Calculated properties

Calculations on an O atom (bonded to 2 In and 1 Ga; 3.97 Å from the defect) at an O vacancy (charge 0; the missing O was bonded to 3 In; nearest metals In at 1.7 Å, In at 2.0 Å, In at 2.1 Å, In at 3.7 Å and In at 3.7 Å) in In-Ga-O in the amorphous phase (In:Ga at. ratio 3:1) with r²SCAN (remark: such values missed their lab check; a learned potential made the glass; the structure isn't a minimum in HSE06; it may ionize in a larger cell) yield a quadrupole coupling C_Q of ¹⁷O of 5.90 MHz and a field-gradient asymmetry η of 0.16.

With HSE06 on r²SCAN geometries, we obtain for an O atom (bonded to 1 In, 1 Ga and 2 Zn; 2.84 Å from the defect) at an O vacancy (charge 0; the missing O was bonded to 3 In and 1 Ga; nearest metals In at 2.2 Å, Ga at 2.2 Å, In at 2.4 Å, In at 2.8 Å and In at 3.0 Å) in low-density a-InGaZnO4 model with ρ = 5.53 g·cm⁻³ (remark: such values missed their lab check; a learned potential made the glass) a quadrupole coupling C_Q of ¹⁷O of 2.51 MHz.